Computed values

Task: estimate the DFT-HSE06 result for a K-for-Sr substitution in tetragonal BiSrCs [P4/nmm] (1-in-8 replacement).
Answer: max. atomic spin moment ms 0.094 μB

Q: What does DFT (LDA) give for the (10-10) face of rhombohedral InPd4Sc2Y [R-3m] (6.7 Å thick film)?
A: The calculated bandgap energy is 0.00 eV.

Q: What does MACE-MPA-0 (machine-learned potential) give for the (11-20) face of rhombohedral AuCa2O2Br [R-3m] (7.5 Å thick film)?
A: The specific surface energy is 0.70 J m⁻².

Q: What does SevenNet-l3i5 (machine-learned potential) give for monoclinic Au2Ag3Pd5Mg2 [Cm]?
A: The G_VRH is 34.96 GPa, the polycrystalline Young's modulus (Hill) is 95.20 GPa, the ω_max(Γ) of the simulation cell is 234.9 cm^-1, the mixing energy relative to Mg2Pd5Au5 and Mg2Pd5Ag5 in the C2/m structure is -24.95 meV atom⁻¹, the Poisson's ratio (Voigt–Reuss–Hill average) is 0.361 and the longitudinal wave velocity of the polycrystalline aggregate is 3.872 km/s.

Q: What does DFT-r2SCAN give for the (001) face of monoclinic IrPTe [P21/c] (9.1 Å thick film)?
A: The electron affinity is 4.62 eV.

Task: estimate the DFT-HSE06 result for a neutral As monovacancy (site 6 of 6) in rhombohedral Ga4In3PAs6 [R3m] (42-atom host supercell).
Answer: calculated HOMO-LUMO gap 0.000 eV

Q: What does r2SCAN+D3(BJ)-ATM give for the (010) face of orthorhombic RuTi2 [Cmcm] (6.6 Å thick film)?
A: The specific surface energy is 2.80 J m⁻².

Task: estimate the DFT-PBEsol result for a Co-for-Ni substitution in trigonal NiTi3S6 [P-31c] (1-in-4 replacement).
Answer: density of states within about 0.4 eV of the Fermi energy 0.440 states/eV per atom